crystal & case & method & remark & segregation energy relative to a substitutional site in bulk Ru (negative = favorable segregation) [eV] \\
\hline
Cu solute at the (11-22)[1-100] symmetrical tilt grain boundary in hcp Ru & one Ru atom replaced by solute per 0.95 nm² of GB, 1.2 Å from the boundary plane & DFT (r2SCAN) & this method missed its lab check & -0.25 \\